Simulation summary

When GaCl3 on the Si(100)-(2×1):H surface, one H on every dimer atom (coverage 0.85 per nm², reacted: 1 of its Cl on 1 Si, its Ga on 1 Si, inserted into a surface bond, and in the surface 1 Si-Si bond opened) is calculated with ωB97M-V//r²SCAN+rVV10 (remark: not checked against measurements; counts from the monomer, though the vapour can be largely dimers; other products may be lower), the adsorption energy with surface reaction, referenced to the gas-phase molecule (exothermic negative) is -0.85 eV.
When SiI4/anatase-TiO2(101), clean surface (coverage 0.86 per nm², reacted: split into SiI3 (on O and Ti) and I (on Ti), 1 I-Si bond opened) is calculated with ωB97M-V//r²SCAN+rVV10 (remark: not checked against measurements; other products may be lower), the adsorption energy with surface reaction, referenced to the gas-phase molecule (exothermic negative) is -1.95 eV.
When bis(N,N'-diisopropylacetamidinato)magnesium adsorbed on α-cristobalite SiO2(101) with 4.9 single silanols per nm² (coverage 0.61 per nm², reacted: MgC16H36N4 (with H2 from the surface, on O), 2 Mg-N bonds opened) is calculated with HSE06-D3//r²SCAN+rVV10 (remark: the same calculation in r2SCAN+rVV10 missed its lab check; other products may be lower), the adsorption energy with surface reaction, referenced to the gas-phase molecule (exothermic negative) is -3.64 eV.
When CF/hydroxylated m-ZrO2(-111), bridging OH density 4.5 nm⁻² (coverage 0.75 per nm², reacted: split into CO (with O from the surface, on Zr) and F (on Zr), 1 C-F bond opened) is calculated with ωB97M-V//r²SCAN+rVV10 (remark: not checked against measurements; other products may be lower), the adsorption energy with surface reaction, referenced to the gas-phase molecule (exothermic negative) is -3.49 eV.